First-principles data

With DD-PBE0 on HSE06 geometries, we obtain for C at an interstitial site in monoclinic zirconium(IV) oxide (space group P2$_1$/c, monoclinic) (charge +1, spin 1/2, about C1 symmetry, nucleus: Zr with 7 O at 2.08 to 2.24 Å and 1 C at 2.39 Å, 2.39 Å from the atom with the most spin) (remark: this charge is never the stable one) a quadrupole interaction constant eQV_zz/h for zirconium-91 of 33.3 MHz and an atomic spin population (Voronoi partitioning) of 0.113 electrons.